## ZrScAg3Te5 (C222_1)
r2SCAN+rVV10 results
ΔHf: -0.62 eV atom⁻¹

## PtY2O5 (P4_2/m)
r2SCAN results
ΔHf: -2.65 eV atom⁻¹